At the LDA (VWN) level, Ge2Ga2Te5 in No. 164 (at 1 gigapascals) shows a density of states at the Fermi level of 0.408 states/eV per atom.